With r2SCAN on HSE06 geometries, we obtain for F on O's site next to interstitial F in monoclinic ZrO2 [P21/c] (charge +1, spin 1/2, on the O site with 3 Zr at a mean 2.09 Å, about C1 symmetry, nucleus: Zr with 7 O at 2.05 to 2.27 Å, 3.53 Å from the atom with the most spin) (remark: the isotropic part lacks core polarization; in a test radical the isotropic part was over 25% off the all-electron value) an axial ⁹¹Zr hyperfine coupling b (A∥ = a + 2b) of -0.10 MHz.